Calculated properties

Zr4PdCd [P4/mmm] by r²SCAN -> V/N 21 Å³/atom
Pd3BeH [No. 123] by r²SCAN -> intraband plasma energy at the r2SCAN level 5.96 eV, r2SCAN square-wire resistivity ρ (w = 8 nm, T = 300 K) 28.3 micro-ohm cm, ρph(77 K) from Ziman's resistivity formula 1.88 micro-ohm cm, phonon-limited (1/ρ)(dρ/dT) at T = 300 K from r2SCAN 0.41 % per K, Drude relaxation time at 300 K (r2SCAN) 8.2 fs, resistivity anisotropy ρ_max/ρ_min (r2SCAN) 2.46
Re2Sb4O13 [No. 2] by r²SCAN+rVV10 -> theoretical bandgap energy 2.9 eV
CuS2 (copper disulfide) [No. 58] by r²SCAN+rVV10 -> magnetic moment per atom 0.0 μB per atom
RbAgZnTe2 [P21/c] by r²SCAN+rVV10 -> V/N 30 Å³/atom
Na12BeTe3F8 [No. 217] by r²SCAN -> bulk modulus B 37 GPa
NbNi5Ga4 [No. 164] by PBEsol, quasi-harmonic to first order -> PBEsol coefficient of linear thermal expansion (CLTE) at 300 K, averaged over the three axes 13.6 ppm/K, mean linear CTE (300–1000 K, PBEsol) 14.3 ppm/K, GGA-PBEsol mean Grüneisen coefficient at 300 K 2.32, PBEsol thermal pressure coefficient at 300 K 7.38 MPa/K
ReB6 [P-6m2] by PBEsol, Reuss's bound at 300 K -> PBEsol Reuss bulk modulus KR at 300 K 265 GPa
Y2AsTe [No. 194] by r²SCAN, for the best-conducting or the mean polarisation -> ħω_p of the lowest plasmon (most conductive polarisation or polarisation average) 15.93 eV
NiIr5 [No. 187] by r²SCAN+rVV10, from the Fermi surface -> direction-averaged plasma frequency 7.26 eV
LuCBr [No. 12] by r²SCAN+rVV10 -> magnetic moment per atom 0.0 μB per atom
BaHgO2 [No. 58] by r²SCAN+rVV10 -> crystal density 7.48 g/cm³, formation energy with respect to competing phases 33 meV per atom, E_coh per atom 3.93 eV per atom
HCl (hydrogen chloride) [No. 188] by r²SCAN+D4 -> principal EFG component Vzz at Cl 29.92 10²¹ V/m², EFG asymmetry parameter η at Cl 0.11, chlorine-35 nuclear quadrupole resonance (NQR) frequency 29.61 MHz, ³⁵Cl nuclear quadrupole coupling constant 59.11 MHz
NaRhH3 [No. 194] by r²SCAN -> V/N 10 Å³/atom
LiBaP [No. 129] by LDA -> absorption length at 30.4 nm (TDDFT) 101.6 nm, absorption length at 58.4 nm (TDDFT) 12.5 nm, R(30.4 nm) from TDDFT 0.31 %, R(58.4 nm) from TDDFT 5.6 %, ratio of the absorption depth at 30.4 nm to that at 58.4 nm 8.1
Sr8H8I5Br3 [No. 99] by r²SCAN+rVV10 -> formation energy per atom -1.5 eV per atom
Ta2MoH2 [No. 12] by r²SCAN -> crystal density 13.49 g/cm³, formation energy with respect to competing phases 37 meV per atom, D(EF) 0.25 per eV per atom
Li2BaBi2S2 [No. 166] by r²SCAN+rVV10 -> V/N 29 Å³/atom
YReC2 [No. 194] by r²SCAN -> crystal density 10.31 g/cm³, formation energy with respect to competing phases 188 meV per atom, E_coh per atom 6.91 eV per atom, D(EF) 0.08 per eV per atom
DyOs3B2 [No. 191] by r²SCAN -> crystal density 15.74 g/cm³, formation energy with respect to competing phases 71 meV per atom, D(EF) 0.46 per eV per atom
antiperovskite Sc3SnC by r²SCAN, from the optical spectrum -> intraband plasma frequency 2.99 eV
SrPtHg8 [No. 123] by r²SCAN -> formation energy per atom -0.2 eV per atom
LaNiPO [No. 129] by r²SCAN -> bulk resistivity at room temperature 59 micro-ohm cm
RbIrO3 [No. 63] by r²SCAN -> crystal density 7.81 g/cm³, E_coh per atom 4.44 eV per atom, D(EF) 0.36 per eV per atom